Calculated properties

SrAg₂PbBr₆ (R3̄); HSE06; calculated E_gap: 4.0 eV
K₂FeP₂S₆ (P2₁/c); HSE06; calculated E_gap: 3.4 eV
ScCo₂SiB (I4mm); HSE06; calculated E_gap: 0.0 eV
Y₄GaPTe₂ (P2/m); r2SCAN+rVV10; calculated E_gap: 0.0 eV
C₅H₁₀Cl₂CuN₄ (P1̄); HSE06; calculated E_gap: 3.1 eV
KLaCdCl6 (P-31c); HSE06; calculated E_gap: 5.8 eV
Cu2Cr3SbS8 (R-3m); HSE06; calculated E_gap: 0.3 eV
ordered Hg₀.₅Cd₀.₅Se₂C₂N₂ (I4̄); HSE06; calculated E_gap: 3.2 eV
TiCl3 (P-1); HSE06; calculated E_gap: 2.6 eV
goethite (FeO(OH)) (Pnma); HSE06; calculated E_gap: 3.3 eV
Na₂LiPdF₆ (P2₁/c); HSE06; calculated E_gap: 2.8 eV
ZrFe₂Si₂ (I4/mmm); HSE06; calculated E_gap: 0.0 eV
C₁₁H₁₆ClNO₃ (P1̄); HSE06; calculated E_gap: 3.0 eV
NiCoFeF6 (P42nm); HSE06; calculated E_gap: 3.6 eV
MnCrI₄ (C2/m); HSE06; calculated E_gap: 1.6 eV
CaAl2Sb2O7 (R32); HSE06; calculated E_gap: 4.3 eV
Cs(NH₃)NH₂ (Pnma); HSE06; calculated E_gap: 3.9 eV
Cs2CeFe2O6 (R-3m); HSE06; calculated E_gap: 2.7 eV
Sr₂MgP₂ (Ibam); HSE06; calculated E_gap: 2.0 eV
CoMnTe₂ (P4̄m2); HSE06; calculated E_gap: 0.3 eV
Ag₂TiV₂Te₆ (C2/m); r2SCAN+rVV10; calculated E_gap: 0.0 eV
C₁₆H₂₀Cl₂CuN₈O₆ (P1̄); HSE06; calculated E_gap: 3.5 eV
CsPaOS₂ (P2₁/m); HSE06; calculated E_gap: 3.5 eV
C25H28N2O12S2 (P1); HSE06; calculated E_gap: 3.4 eV
RbSrNpCl₆ (P3̄1c); HSE06; calculated E_gap: 3.9 eV
AgSnNb₂S₄ (P3̄m1); r²SCAN; calculated E_gap: 0.0 eV
Li₂AgIrCl₈ (P1̄); r²SCAN; calculated E_gap: 0.0 eV
C5H8Cl3GaN2 (C2/c); r2SCAN+rVV10; calculated E_gap: 4.6 eV
Cs₅PuO₆ (C2/m); HSE06; calculated E_gap: 3.4 eV
PtGe₂ (Cmce); r²SCAN; calculated E_gap: 0.0 eV [experimental value: PtGe2 (Pnnm): band gap = 0 eV (metallic, no gap)]
Co₃O₂F₄ (P1̄); HSE06; calculated E_gap: 1.4 eV
HSCl₇ (P1̄); HSE06; calculated E_gap: 3.4 eV